Computed values

At the DFT-r2SCAN level, substitutional S on the O site ($\mathrm{S_{O}}$) in zincite (zinc oxide) (net charge 0 e) (remark: such values missed their lab check, which had only other elements) shows an initial-state Zn 2p core-level binding-energy shift relative to the perfect crystal, averaged over 3 atoms 2.2 Å from the defect center of 0.47 eV, an initial-state ΔBE(Zn 2p) vs. defect-free crystal (single atom at r = 2.3 Å from defect center) of 0.43 eV, an initial-state ΔBE(Zn 2p) vs. defect-free crystal (single atom at r = 3.2 Å from defect center) of 0.06 eV and an initial-state ΔBE(Zn 2p) vs. defect-free crystal (single atom at r = 3.8 Å from defect center) of 0.03 eV.